HZO (Pc, #7), Znᵢ migration, an ordered alloy, path: the lowest for long-range travel along one line, charge +2 by DFT-r2SCAN (remark: a rival form or path lies close; not checked against measurements) => lowest principal component of the activation elastic dipole tensor, transition state minus the orientation average of the ground state (positive if the crystal expands) -8.3 eV, intermediate principal value of the saddle-point elastic dipole tensor relative to the orientation-averaged ground state (positive = expansive) 3.5 eV, highest principal value of the activation elastic dipole tensor (saddle point minus orientation-averaged ground state, positive for expansion) 9.2 eV
β-gallium oxide, Geᵢ migration, path: the lowest for long-range travel along one line, charge +2 by DFT-r2SCAN (remark: a rival form or path lies close; not checked against measurements) => lowest principal component of the activation elastic dipole tensor, transition state minus the orientation average of the ground state (positive if the crystal expands) -6.4 eV, intermediate principal value of the saddle-point elastic dipole tensor relative to the orientation-averaged ground state (positive = expansive) -4.5 eV, highest principal value of the activation elastic dipole tensor (saddle point minus orientation-averaged ground state, positive for expansion) 3.4 eV
hexagonal La2O3 (P-3m1), Sn migration by the interstitial mechanism, path: the lowest for long-range travel within one plane, charge 0 by DFT-r2SCAN (remark: not checked against measurements) => lowest principal component of the activation elastic dipole tensor, transition state minus the orientation average of the ground state (positive if the crystal expands) -10.0 eV, intermediate principal value of the saddle-point elastic dipole tensor relative to the orientation-averaged ground state (positive = expansive) -5.1 eV, highest principal value of the activation elastic dipole tensor (saddle point minus orientation-averaged ground state, positive for expansion) 15.0 eV
body-centered cubic molybdenum, Fᵢ migration, path: the lowest for long-range travel by DFT-r2SCAN (remark: the same calculation in PBEsol missed its lab check) => lowest principal component of the activation elastic dipole tensor, transition state minus the orientation average of the ground state (positive if the crystal expands) -6.7 eV, intermediate principal value of the saddle-point elastic dipole tensor relative to the orientation-averaged ground state (positive = expansive) 0.5 eV, highest principal value of the activation elastic dipole tensor (saddle point minus orientation-averaged ground state, positive for expansion) 6.6 eV
ZrSiO4 (I41/amd), B migration by the interstitial mechanism, path: the lowest for long-range travel along one line, charge +3 by DFT-HSE06 (remark: not checked against measurements) => lowest principal component of the activation elastic dipole tensor, transition state minus the orientation average of the ground state (positive if the crystal expands) -6.3 eV, intermediate principal value of the saddle-point elastic dipole tensor relative to the orientation-averaged ground state (positive = expansive) 5.1 eV, highest principal value of the activation elastic dipole tensor (saddle point minus orientation-averaged ground state, positive for expansion) 7.9 eV
sinoite (disilicon dinitride oxide), Bᵢ migration, path: the lowest for long-range travel within one plane, charge -1 by DFT-r2SCAN (remark: not checked against measurements) => lowest principal component of the activation elastic dipole tensor, transition state minus the orientation average of the ground state (positive if the crystal expands) -8.5 eV, intermediate principal value of the saddle-point elastic dipole tensor relative to the orientation-averaged ground state (positive = expansive) -5.7 eV, highest principal value of the activation elastic dipole tensor (saddle point minus orientation-averaged ground state, positive for expansion) 6.8 eV
cubic scandium oxide, Naᵢ migration, path: the lowest for long-range travel, charge +1 by DFT-PBEsol (remark: not checked against measurements) => lowest principal component of the activation elastic dipole tensor, transition state minus the orientation average of the ground state (positive if the crystal expands) -2.0 eV, intermediate principal value of the saddle-point elastic dipole tensor relative to the orientation-averaged ground state (positive = expansive) 7.0 eV, highest principal value of the activation elastic dipole tensor (saddle point minus orientation-averaged ground state, positive for expansion) 12.4 eV
3C-silicon carbide, Pᵢ migration, path: the lowest for long-range travel, charge +1 by DFT-PBEsol (remark: a change of spin could lower the barrier; a rival form or path lies close; not checked against measurements) => lowest principal component of the activation elastic dipole tensor, transition state minus the orientation average of the ground state (positive if the crystal expands) -17.1 eV, intermediate principal value of the saddle-point elastic dipole tensor relative to the orientation-averaged ground state (positive = expansive) -11.0 eV, highest principal value of the activation elastic dipole tensor (saddle point minus orientation-averaged ground state, positive for expansion) 5.1 eV
cubic indium oxide, diffusion of the F_O-Vac_O complex, path: the lowest for long-range travel, charge +3 by DFT-HSE06 (remark: the pair may not be bound; a rival form or path lies close; not checked against measurements) => lowest principal component of the activation elastic dipole tensor, transition state minus the orientation average of the ground state (positive if the crystal expands) -1.6 eV, intermediate principal value of the saddle-point elastic dipole tensor relative to the orientation-averaged ground state (positive = expansive) 5.8 eV, highest principal value of the activation elastic dipole tensor (saddle point minus orientation-averaged ground state, positive for expansion) 7.0 eV
fluorite-type cobalt disilicide (Fm3̄m, #225), diffusion of the B_Si-Vac_Si complex, path: the lowest for long-range travel by RPBE (remark: a rival form or path lies close; not checked against measurements) => lowest principal component of the activation elastic dipole tensor, transition state minus the orientation average of the ground state (positive if the crystal expands) -4.0 eV, intermediate principal value of the saddle-point elastic dipole tensor relative to the orientation-averaged ground state (positive = expansive) -0.9 eV, highest principal value of the activation elastic dipole tensor (saddle point minus orientation-averaged ground state, positive for expansion) 13.4 eV
diamond cubic silicon, diffusion of the C_Si-Vac_Si complex, path: the lowest for long-range travel, charge -1 by DFT-r2SCAN (remark: a rival form or path lies close; this method missed its lab check) => lowest principal component of the activation elastic dipole tensor, transition state minus the orientation average of the ground state (positive if the crystal expands) -26.4 eV, intermediate principal value of the saddle-point elastic dipole tensor relative to the orientation-averaged ground state (positive = expansive) 0.1 eV, highest principal value of the activation elastic dipole tensor (saddle point minus orientation-averaged ground state, positive for expansion) 13.6 eV
bcc niobium, diffusion of the Pt_Nb-Vac_Nb complex, path: the lowest for long-range travel by DFT-r2SCAN (remark: an unconfirmed saddle; the same calculation in PBEsol missed its lab check) => lowest principal component of the activation elastic dipole tensor, transition state minus the orientation average of the ground state (positive if the crystal expands) -4.3 eV, intermediate principal value of the saddle-point elastic dipole tensor relative to the orientation-averaged ground state (positive = expansive) 3.2 eV, highest principal value of the activation elastic dipole tensor (saddle point minus orientation-averaged ground state, positive for expansion) 3.2 eV
ZB gallium arsenide, Mgᵢ migration, path: the lowest for long-range travel, charge +2 by DFT-r2SCAN (remark: a rival form or path lies close; this method missed its lab check) => lowest principal component of the activation elastic dipole tensor, transition state minus the orientation average of the ground state (positive if the crystal expands) -1.6 eV, intermediate principal value of the saddle-point elastic dipole tensor relative to the orientation-averaged ground state (positive = expansive) 3.2 eV, highest principal value of the activation elastic dipole tensor (saddle point minus orientation-averaged ground state, positive for expansion) 3.2 eV
monoclinic zirconia (P2₁/c, #14), diffusion of the N_O-Vac_O complex, path: the lowest for long-range travel along one line, charge -1 by DFT-r2SCAN (remark: a rival form or path lies close; not checked against measurements) => lowest principal component of the activation elastic dipole tensor, transition state minus the orientation average of the ground state (positive if the crystal expands) -5.8 eV, intermediate principal value of the saddle-point elastic dipole tensor relative to the orientation-averaged ground state (positive = expansive) -1.8 eV, highest principal value of the activation elastic dipole tensor (saddle point minus orientation-averaged ground state, positive for expansion) 2.1 eV
InGaZnO4 (P2/m), Na migration by the interstitial mechanism, with its cations ordered, path: the lowest for long-range travel along one line, charge +1 by DFT-r2SCAN (remark: a rival form or path lies close; not checked against measurements) => lowest principal component of the activation elastic dipole tensor, transition state minus the orientation average of the ground state (positive if the crystal expands) -1.1 eV, intermediate principal value of the saddle-point elastic dipole tensor relative to the orientation-averaged ground state (positive = expansive) 5.8 eV, highest principal value of the activation elastic dipole tensor (saddle point minus orientation-averaged ground state, positive for expansion) 11.2 eV
rhombohedral LaAlO3 (R-3c), Cl migration by the interstitial mechanism, path: the lowest for long-range travel, charge +1 by DFT-r2SCAN (remark: rough, as the host's stress is far from linear; a rival form or path lies close; depends on the cell's size; not checked against measurements) => lowest principal component of the activation elastic dipole tensor, transition state minus the orientation average of the ground state (positive if the crystal expands) -9.2 eV, intermediate principal value of the saddle-point elastic dipole tensor relative to the orientation-averaged ground state (positive = expansive) -5.7 eV, highest principal value of the activation elastic dipole tensor (saddle point minus orientation-averaged ground state, positive for expansion) 14.5 eV